Simulation summary

Calculations on Al9O12(AsO4) (space group P3, No. 143) with r2SCAN yield a mass per unit volume of 3.63 g/cm^3 and a cohesive energy of 6.09 eV atom⁻¹.
Calculations on Ga8BiAs7 (space group F-43m, No. 216) with HSE06 yield a mass per unit volume of 5.59 g/cm^3 and an energy above the convex hull of competing phases of 34 meV atom⁻¹.
Calculations on HfInB (space group P-6m2, No. 187) with r²SCAN+rVV10 yield a mass per unit volume of 10.27 g/cm^3, a cohesive energy of 5.84 eV atom⁻¹ and a DOS at the Fermi level of 0.406 per eV per atom.
Calculations on RbSbTeSe (space group R3m) with r²SCAN+rVV10 yield a mass per unit volume of 5.13 g/cm^3, an energy above the convex hull of competing phases of 24 meV atom⁻¹ and a cohesive energy of 2.90 eV atom⁻¹.
Calculations on MoTe3O12 (space group P2_1, No. 4) with r²SCAN+rVV10 yield a mass per unit volume of 5.67 g/cm^3, an energy above the convex hull of competing phases of 30 meV atom⁻¹ and a cohesive energy of 4.22 eV atom⁻¹.
With r²SCAN+rVV10, we obtain for BaScSi (space group P4/nmm, No. 129) a mass per unit volume of 4.03 g/cm^3, an energy above the convex hull of competing phases of 47 meV atom⁻¹, a cohesive energy of 4.34 eV atom⁻¹ and a DOS at the Fermi level of 0.44 per eV per atom.
With r²SCAN+rVV10, we obtain for Cd3Sn2TeI4Br4 (space group P3m1) a mass per unit volume of 5.33 g/cm^3, an energy above the convex hull of competing phases of 82 meV atom⁻¹ and a cohesive energy of 2.47 eV atom⁻¹.
With r²SCAN+rVV10, we obtain for Sc2PbB3 (space group P-6m2, No. 187) (no spin) a mass per unit volume of 6.59 g/cm^3, a cohesive energy of 5.78 eV atom⁻¹ and a DOS at the Fermi level of 0.371 per eV per atom.
With r2SCAN, we obtain for Sc2Ti19Al39 (space group Pmmm, No. 47) a mass per unit volume of 3.55 g/cm^3, an energy above the convex hull of competing phases of 29 meV atom⁻¹, a cohesive energy of 4.40 eV atom⁻¹ and a DOS at the Fermi level of 0.39 per eV per atom.
Calculations on VFe7Co4 (space group Immm, No. 71) with r2SCAN yield a mass per unit volume of 8.09 g/cm^3, an energy above the convex hull of competing phases of 31 meV atom⁻¹, a cohesive energy of 4.84 eV atom⁻¹ and a DOS at the Fermi level of 0.34 per eV per atom.
With r2SCAN, we obtain for ZrTiNi2 (space group Amm2) a mass per unit volume of 7.05 g/cm^3, an energy above the convex hull of competing phases of 39 meV atom⁻¹, a cohesive energy of 5.31 eV atom⁻¹ and a DOS at the Fermi level of 0.55 per eV per atom.
With r²SCAN+U, we obtain for Li16Ni4CrO4(PO4)7 (space group P1, No. 1) a mass per unit volume of 2.89 g/cm^3 and an energy above the convex hull of competing phases of 52 meV atom⁻¹.
With r²SCAN+rVV10, we obtain for CsKSi2 (space group I41/acd) a mass per unit volume of 2.83 g/cm^3, an energy above the convex hull of competing phases of 44 meV atom⁻¹ and a cohesive energy of 2.96 eV atom⁻¹.
Calculations on AuAlTe2 (space group I-42d, No. 122) with r²SCAN+rVV10 yield a mass per unit volume of 6.73 g/cm^3 and a cohesive energy of 3.44 eV atom⁻¹.
With r2SCAN, we obtain for Cs2La2Ta3NbO14 (space group Cm, No. 8) a mass per unit volume of 6.75 g/cm^3, an energy above the convex hull of competing phases of -2 meV atom⁻¹ and a cohesive energy of 6.80 eV atom⁻¹.
With HSE06, we obtain for CdFe15TiGe7O32 (space group Cm, No. 8) a mass per unit volume of 5.50 g/cm^3 and an energy above the convex hull of competing phases of 28 meV atom⁻¹.
Calculations on BaSrBiInS5 (space group Cmc2_1, No. 36) with r²SCAN+rVV10 yield a mass per unit volume of 5.02 g/cm^3, an energy above the convex hull of competing phases of 2 meV atom⁻¹ and a cohesive energy of 4.24 eV atom⁻¹.
With r2SCAN, we obtain for MoSi2-type FeAl2 (space group I4/mmm, No. 139) a mass per unit volume of 4.81 g/cm^3, an energy above the convex hull of competing phases of -21 meV atom⁻¹, a cohesive energy of 4.21 eV atom⁻¹ and a DOS at the Fermi level of 0.01 per eV per atom.
With r2SCAN, we obtain for YRu6As4 (space group P-6m2, No. 187) a mass per unit volume of 9.81 g/cm^3, an energy above the convex hull of competing phases of 19 meV atom⁻¹, a cohesive energy of 5.35 eV atom⁻¹ and a DOS at the Fermi level of 0.43 per eV per atom.
With r2SCAN, we obtain for Nb6SiSb (space group Pm-3) a mass per unit volume of 8.36 g/cm^3, an energy above the convex hull of competing phases of 67 meV atom⁻¹, a cohesive energy of 6.06 eV atom⁻¹ and a DOS at the Fermi level of 1.15 per eV per atom.
Calculations on CaSi(BO3)2 (space group R-3, No. 148) with r2SCAN yield a mass per unit volume of 3.27 g/cm^3, an energy above the convex hull of competing phases of 68 meV atom⁻¹ and a cohesive energy of 6.52 eV atom⁻¹.
Calculations on Mg2Pd5Hg5Te2 (space group Cmcm, No. 63) with r2SCAN yield a mass per unit volume of 10.88 g/cm^3, a cohesive energy of 2.61 eV atom⁻¹ and a DOS at the Fermi level of 0.24 per eV per atom.
Calculations on V2Mo2O11 (space group Pmn2_1, No. 31) with r2SCAN yield a mass per unit volume of 3.87 g/cm^3, an energy above the convex hull of competing phases of 31 meV atom⁻¹ and a cohesive energy of 5.69 eV atom⁻¹.
Calculations on NaLiO (space group Pnma) with r2SCAN yield a mass per unit volume of 2.11 g/cm^3, an energy above the convex hull of competing phases of 41 meV atom⁻¹ and a cohesive energy of 3.46 eV atom⁻¹.
Calculations on ordered Sn0.2Ge0.4Si0.4 (space group C2/m, No. 12) with r²SCAN+rVV10 yield a mass per unit volume of 4.54 g/cm^3, an energy above the convex hull of competing phases of 75 meV atom⁻¹ and a cohesive energy of 4.17 eV atom⁻¹.
Calculations on SrNb2Se4 (space group Pbcm, No. 57) with r2SCAN yield a mass per unit volume of 5.80 g/cm^3, an energy above the convex hull of competing phases of 25 meV atom⁻¹ and a cohesive energy of 4.93 eV atom⁻¹.
With r2SCAN, we obtain for Ca2MgPd13Si2 (space group I4mm, No. 107) a mass per unit volume of 8.87 g/cm^3, an energy above the convex hull of competing phases of 39 meV atom⁻¹, a cohesive energy of 4.40 eV atom⁻¹ and a DOS at the Fermi level of 0.30 per eV per atom.
With r²SCAN+rVV10, we obtain for BiInTe2 (space group R-3m, No. 166) a mass per unit volume of 7.33 g/cm^3, an energy above the convex hull of competing phases of 44 meV atom⁻¹, a cohesive energy of 2.84 eV atom⁻¹ and a DOS at the Fermi level of 0.03 per eV per atom.
With r²SCAN+rVV10, we obtain for Chevrel-phase Mo3Te4 a mass per unit volume of 7.40 g/cm^3, an energy above the convex hull of competing phases of -29 meV atom⁻¹, a cohesive energy of 4.29 eV atom⁻¹ and a DOS at the Fermi level of 0.37 per eV per atom.
With r²SCAN+rVV10, we obtain for K2CaSnF6 (space group Pc, No. 7) a mass per unit volume of 3.42 g/cm^3 and a cohesive energy of 4.45 eV atom⁻¹.
With r2SCAN, we obtain for Sr4As2Se (space group I-42d, No. 122) a mass per unit volume of 4.56 g/cm^3 and a cohesive energy of 3.86 eV atom⁻¹.
Calculations on PdPt4Au (space group C2/m, No. 12) with PBEsol yield a mass per unit volume of 19.66 g/cm^3 and a DOS at the Fermi level of 1.60 per eV per atom.